DFT results

Crystal & Space group & Case & Method & Remark & Result \\
\hline
scheelite-type SrMoO4 & I41/a & In substituting for Sr, 1 in 4 & GGA-PBEsol & doubtful: it relaxed to a cell whose proportions differ from the given one's by over 8% & net spin magnetization integrated over the cell 0.954 Bohr magnetons; maximum site-projected spin moment 0.352 Bohr magnetons \\
MnTiF6 & Fm-3m & (001) surface, 7.9 Å film & r2SCAN+rVV10 & - & electron affinity χ 5.13 eV \\
IrCu$_3$ & P6$_3$/mmc, hexagonal & (10$\bar{1}$0)-oriented surface, 13.4-Å-thick slab & r²SCAN & - & surface energy 2.08 J/m^2 \\
MoReS$_4$ & - & neutral molybdenum-on-rhenium antisite defect (site 2 of 2) in a sheet, 36-atom simulation cell, with respect to the elemental phases & GGA-PBEsol & doubtful: a missing or small moment may come from starting with too little spin, or none & formation energy -1.28 eV \\
CaRh2 & Fd-3m & Ta substituting for Ca, 1 in 8 & r²SCAN & - & a 7.470 Å; avg. dopant–NN distance (16 neighbors) 3.055 Å; ΔV$_{atom}$/V$_{atom}$ -1.621 % \\
β-calcium nitride & - & calcium-site silver, on 1 of 18 sublattice sites & HSE & doubtful: it includes the strain energy of another functional's geometry & substitutional energy 3.40 eV \\
Cs$_2$MoOCl$_5$ & I4mm, tetragonal & oxygen-site nitrogen, on 1 of 4 sublattice sites & r²SCAN & - & net spin magnetization integrated over the cell 3 Bohr magnetons; maximum site-projected spin moment 0.480 Bohr magnetons \\
NaAlSe2 & I-42d & - & evGW0@r2SCAN & - & calculated band gap E$_g$ 4.47 eV \\
Ta$_2$Fe$_3$Ga & P6$_3$/mmc, hexagonal & - & GGA-PBEsol & without LO-TO splitting & highest optical phonon frequency at Γ 383 cm-1 \\
SrIrGe$_3$ & I4mm, tetragonal & (100)-oriented surface, 8.9-Å-thick slab & GGA-PBEsol & - & calculated band gap E$_g$ 0.00 eV \\
FeBi2HfO6 & P21/c & (010) surface, 12.0 Å film & GGA-PBEsol & - & total magnetic moment per atom 0.40 Bohr magnetons per atom \\
LaAuAsH & P3m1, trigonal & (11$\bar{2}$0)-oriented surface, 8.7-Å-thick slab & sX-LDA & - & calculated band gap E$_g$ 0.96 eV \\
In$_2$VO$_5$ & Cmcm, orthorhombic & (010)-oriented surface, 10.7-Å-thick slab & HSE & - & maximum site-projected spin moment 1.305 Bohr magnetons \\
RhCu$_5$ & P4/mmm, tetragonal & (110)-oriented surface, 5.5-Å-thick slab & HSE & doubtful & DOS within ~0.2 eV of E$_F$ 0.407 states/eV per atom \\
chalcopyrite zinc tin antimonide & - & tin-site vanadium, 10% V doping & HSE & - & maximum site-projected spin moment 2.393 Bohr magnetons \\
Ag$_2$Cu$_7$ & C2/m, monoclinic & (100)-oriented surface, 10.4-Å-thick slab & r²SCAN & - & DOS within ~0.2 eV of E$_F$ 0.285 states/eV per atom \\